Calculated properties

PET-OMAD-S (machine-learned potential) predicts that ordered Cd0.75Hg0.25Te [P-4m2] has a lowest zone-center optical phonon frequency (negative if imaginary) of 20.26 cm^-1.
PET-OMAD-S (machine-learned potential) predicts that HfAg2In [F-43m] has a lowest zone-center optical phonon frequency (negative if imaginary) of 97.34 cm^-1.